Within GGA-PBEsol, Ta3V2N5 (P-6m2) is found to have a calculated band gap of 0.00 eV.